Compound, Symmetry, Case, Functional, Remark, Result
YNb2Ru3, #123, -, r²SCAN+SOC, -, density of states within about 0.2 eV of the Fermi level 0.779 states/eV per atom
Pt14BiSi20, #1, two widely spaced dopants, PBEsol, -, density of states within about 0.4 eV of the Fermi level 0.278 states/eV per atom
Ga2AlPAs2, Cm, "Se substituting for As, 1 in 10", HSE06, -, calculated widest gap near the Fermi level 2.030 eV; calculated gap between filled and empty levels 0.000 eV
MgFeIr2, #225, "Ir(Mg)^× defect, 32-atom cell, chemical potentials of the pure elements", HSE06, doubtful: it includes the strain energy of another functional's geometry, formation energy 1.47 eV